- SiCl₄/Si-terminated Mo₃Si(110) with an Cl precoverage of 4.4 nm⁻², cell cross-section 1.35 nm^2: rev-vdW-DF2 shortest bond from adsorbate Cl to surface Mo 2.96 Å, longest Cl-Si bond length within the adsorbate 2.07 Å